Ta2Sb [P4/nmm] by r²SCAN+rVV10 => magnetic moment 0.00 μB/atom